Computed values

Ba2CaV2O8 [R-3m], (01-12) surface, ending in O over Ba / DFT (r2SCAN) / surface energy 0.68 J/m²